At the spin-polarized r²SCAN+rVV10 on geometries relaxed without spin level, a shorted capacitor of polar (Pca21) Hf0.5Zr0.5O2 (001) between N-ended TiN(111) electrodes (8 cation planes thick, ordered alloy, rock-salt TiN strained to fit the film, abrupt single-domain model, polarization counted from cubic fluorite, with 1 O added for each outermost cation at its top interface) (remark: not checked against measurements; an electrode reconstructed) shows an areal energy difference ΔE/A (polarised up minus polarised down) of -0.11 J/m^2.